Compound  Space group  Functional  net magnetic moment μ [μ_B/atom]
zirconyl sulfate  #119  r2SCAN  0.00
KPt5(CN)11  #1  r2SCAN  0.00
BaP3  #14  r2SCAN+rVV10  0.00
Zr2COI2  P2/c  r2SCAN+D4  0.00
CaTiO3  R-3  PBEsol  0.00
Sb3O3(BO3)  #176  r2SCAN  0.00
Ni3Sb  Pmmn  r2SCAN  0.00
KNb(BO3)2  #148  optB86b-vdW  0.00
MgNi6ZnN2  #225  r2SCAN  0.00
beta-magnesium molybdate  #12  r2SCAN+rVV10  0.00
KSnO2F  #51  r2SCAN  0.00
Li3H2  P63/mmc  rev-vdW-DF2  0.00